Computed values

Task: estimate the r2SCAN meta-GGA result for Rb$_2$H(BH$_4$) in Imm2.
Answer: E$_g$ (r2SCAN, no SOC) 4.25 eV

Q: What does r2SCAN meta-GGA give for NaLiGe$_2$Cl$_6$ in R3?
A: The E$_g$ (r2SCAN, no SOC) is 4.00 eV.

Task: estimate the r2SCAN meta-GGA result for Bi$_2$CuScSe$_5$ in Cmc2$_1$.
Answer: E$_g$ (r2SCAN, no SOC) 0.74 eV

Q: What does r2SCAN meta-GGA give for La$_2$Mo$_2$O$_9$ in P1?
A: The E$_g$ (r2SCAN, no SOC) is 3.41 eV.